Simulation summary

ScZr₂NbFe₈ intermetallic (No. 156), (11-22) slab
functional: r2SCAN+rVV10
E_surf: 2.63 J/m2

SiI₂F₂ (010) (No. 42)
functional: r2SCAN
E_surf: 0.02 J/m2

Ga₂In₃Cu₃P₂S₆ (110) (No. 121)
functional: r2SCAN+rVV10
E_surf: 0.74 J/m2

Mn4Ni2Cu2N (I4/mmm), (114) surface
functional: r2SCAN
E_surf: 1.79 J/m2

SnSiSe₃ (510) (No. 72)
functional: r2SCAN+rVV10
E_surf: 0.15 J/m2

titanium vanadium oxide (Ti₆VO₁₂) (No. 1), (2-10) slab
functional: r2SCAN
E_surf: 1.03 J/m2

PdIn intermetallic (No. 198), (201) slab
functional: PBEsol
E_surf: 1.13 J/m2

fluorite-type SrCl₂ (211) (No. 225)
functional: r2SCAN
E_surf: 0.35 J/m2

titanium aluminum nitride (Ti₄Al₂N) (No. 164), (01-12) slab
functional: r2SCAN
E_surf: 1.83 J/m2

platinum silicide (Pt₃Si) (No. 140), (101) slab
functional: r2SCAN
E_surf: 1.37 J/m2

titanium manganese hydride (TiMnH) (No. 51), (101) slab
functional: r2SCAN
E_surf: 1.73 J/m2

nickel vanadium oxide (NiV₂O₆) (No. 2), (100) slab
functional: r2SCAN+U
E_surf: 0.72 J/m2

Cr₄CH₂ (101) (No. 55)
functional: r2SCAN
E_surf: 1.92 J/m2

tantalum molybdenum oxide (TaMoO₄) (No. 113), (110) slab
functional: r2SCAN+U
E_surf: 1.15 J/m2

BiPt₃IrHfSc₃Sb₃ (10-11) (No. 160)
functional: PBEsol
remark: may be polar
E_surf: 1.54 J/m2

barium nickel iridium oxide (BaNi₃Ir₂O₁₂) (No. 147), (0001) slab
functional: r2SCAN
E_surf: 0.86 J/m2

Mn₄Ir₃Al₄ intermetallic (No. 123), (001) slab
functional: r2SCAN
E_surf: 1.99 J/m2

Zr₂TeBr₂ (0001) (No. 194)
functional: r2SCAN+D4
E_surf: 0.10 J/m2

Be3Al2C3 (R-3m), (0001) surface
functional: r2SCAN
E_surf: 1.12 J/m2

Al₄Ni₃Tc₇V₇B₁₄ (001) (No. 38), nonmagnetic calculation
functional: r2SCAN
E_surf: 2.44 J/m2

Ta5Ni2C5 (I4/mmm), (001) surface, no spin
functional: r2SCAN
E_surf: 1.56 J/m2

Sc₂VFe₃ intermetallic (No. 194), (10-10) slab
functional: r2SCAN
E_surf: 1.88 J/m2

thorium tungsten nitride (ThWN₃) (No. 62), (101) slab
functional: r2SCAN
E_surf: 1.81 J/m2

KTlBiF6 (P3), (01-11) surface
functional: r2SCAN
E_surf: 0.31 J/m2